Simulation summary

## InP (space group F-43m, cubic), ordered alloy formed by replacing 1 out of every 8 In atoms with B, charge-neutral In₇BP₈ cell with F-43m symmetry, sheared on the (111) plane in the [11-2] direction, remaining stresses relaxed to zero
PBEsol results
remark: not checked against measurements; earlier instabilities weren't tested
theoretical shear strength at the first true-stress peak: 3.66 GPa
critical engineering shear strain at the stress peak: 28 %
relative change in theoretical shear strength compared with the undoped material: -8.0 %

## Ru₂Al₃ (space group I4/mmm, tetragonal), structure type Os₂Al₃, shear plane (110), shear direction [1-10], other σij = 0
r2SCAN results
remark: this method missed its lab check
theoretical shear strength at the first true-stress peak: 17.1 GPa
τ_ideal/G: 0.155